Computed values

MgInBr2Cl (No. 123), +3% uniaxial strain parallel to [110] / HSE06 hybrid DFT / lattice constant a 5.424 angstrom / unit-cell parameter c 4.859 angstrom / calculated density 3.888 g/cc / average nearest-neighbor distance ⟨dNN⟩ 2.785 angstrom / minimum first-shell coordination distance d_min of Cl 2.429 angstrom / longest Cl–neighbour distance in the first coordination sphere 2.429 angstrom
Hf2V3Co intermetallic (No. 166), -1% uniaxial strain parallel to [11-20] / r2SCAN meta-GGA / lattice constant a 5.092 angstrom / unit-cell parameter c 12.41 angstrom / calculated density 10.23 g/cc / average nearest-neighbor distance ⟨dNN⟩ 2.673 angstrom / minimum first-shell coordination distance d_min of V 2.522 angstrom / longest V–neighbour distance in the first coordination sphere 2.546 angstrom